Computed values

When a surface Ti atom (bonded to 5 O, and to Cl of the adsorbate; 0.8 Å below the adsorbate-free surface's top heavy atom) beside intact adsorbed SiMe3Cl on bare anatase TiO2(101) (coverage 0.86 per nm²) is calculated with r2SCAN on r2SCAN+rVV10 geometries (remark: at best metastable, as a reacted form is lower), the Bader charge of Ti (ground state) is 2.27 e and the Bader charge of Ti (with the core hole, counting its charge) is 2.07 e.
We ran r2SCAN on r2SCAN+rVV10 geometries on a surface Ti atom (bonded to 5 N, and to Br of the adsorbate; level with the adsorbate-free surface's top heavy atom; one of 4 alike) beside intact adsorbed SiBr4 on clean TiN(100) surface (coverage 0.86 × 10¹⁴ cm⁻²) (remark: partly dissociated, with a bond stretched by over 18%; at best metastable, as a reacted form is lower) and found that its Bader charge of Ti (ground state) is 1.84 e and its Bader charge of Ti (with the core hole, counting its charge) is 1.46 e.
We ran r2SCAN on r2SCAN+rVV10 geometries on a Ti atom (in I3Ti; bonded to 3 I, and to 2 O of the surface) of reacted TiI4 (split into I3Ti (on O and Zr) and I (on Zr)) on clean (-111) face of ZrO2 in the monoclinic phase (coverage 0.75 × 10¹⁴ cm⁻²) (remark: other products may be lower) and found that its Bader charge of Ti (ground state) is 1.96 e.
When a Ti atom (bonded to 4 Cl, and to O of the surface) of intact adsorbed TiCl4 on fluorinated monoclinic HfO2(001), with 7.6 bridging F per nm² (coverage 0.95 per nm²) is calculated with r2SCAN on r2SCAN+rVV10 geometries (remark: one of several forms of this termination; the surface is metastable, as it has a lower form), the Bader charge of Ti (ground state) is 2.09 e.
When vacancy-mediated Ti diffusion in NV (space group No. 187) (replacing vanadium, with a vanadium-site vacancy as its partner) is calculated with DFT (r2SCAN), the Bader charge of Ti (at the transition state) is 1.77 e, the magnetic moment of Ti (at the transition state) is 0.01 μB, the relaxation volume (at the transition state) is 2.8 Å³, the shortest Ti-N distance (at the transition state) is 2.05 Å and the shortest Ti-V distance (at the transition state) is 2.64 Å.
When a Ti atom (bonded to 4 O, and to O of the surface) of intact adsorbed Ti(OMe)4 on OH- and H-passivated Si(100)-2×1 (one of each per dimer, OH lining one side of the row and H the other) (coverage 0.85 × 10¹⁴ cm⁻²) is calculated with r2SCAN on r2SCAN+rVV10 geometries (remark: the surface is metastable, as it has a lower form; at best metastable, as a reacted form is lower; less sure, as electrons probably drifted into a level that the hole pulls down), the Bader charge of Ti (with the core hole, counting its charge) is 2.02 e and the adsorbate's gain of Bader electrons with the core hole (which overstates the charge transfer) is 0.17.